{"compound": "SiCl3/α-cristobalite SiO2(101), single-silanol density 4.9 nm⁻²", "system": "molecular adsorption, coverage 0.61 nm⁻²", "method": "rev-vdW-DF2//r2SCAN+rVV10", "remark": "the same calculation in r2SCAN+rVV10 missed its lab check", "E_slab+ads − E_slab − E_ads,free [eV]": -0.41}
{"compound": "Ru(acac)3 adsorbed on amorphous Al2O3 with 7.2 OH per nm²", "system": "molecular adsorption, coverage 0.45 nm⁻²", "method": "rev-vdW-DF2//r2SCAN+rVV10", "remark": "not checked against measurements; partly dissociated, with a bond stretched by over 18%; one small patch, and a learned potential made the glass; the surface is metastable, as it has a lower form; a bond of the surface opens", "E_slab+ads − E_slab − E_ads,free [eV]": -1.68}
{"compound": "hexafluorobutadiene adsorbed on Si(111), with one CH3 on each top Si atom", "system": "molecular adsorption, coverage 0.87 nm⁻²", "method": "r2SCAN+rVV10", "remark": "not checked against measurements", "E_slab+ads − E_slab − E_ads,free [eV]": -0.37}